First-principles data

Calculations on the V_Cs⁰ defect (10-fold site) in rhombohedral Cs4SSe (#166) (supercell size: 24 atoms) with r²SCAN yield a net spin moment of the cell of 1 μB and a largest spin moment on one atom of 0.154 μB.

Calculations on the Ta_Nb defect (site 3 of 4) in orthorhombic C2N5Nb4V3 (#44) (x_Ta = 12.5%) with HSE12s yield a net spin moment of the cell of 8.254 μB and a largest spin moment on one atom of 1.683 μB.

With PBEsol, we obtain for the Sb_Ti defect in rhombohedral MgTiF6 (magnesium hexafluorotitanate) (#148) (sublattice concentration 1/4) a net spin moment of the cell of 1 μB and a largest spin moment on one atom of 0.229 μB.

With r2SCAN+rVV10, we obtain for the Mn_Re defect in a sheet of F2ORe (sublattice concentration 1/8) a net spin moment of the cell of 0.000 μB and a largest spin moment on one atom of 2.720 μB.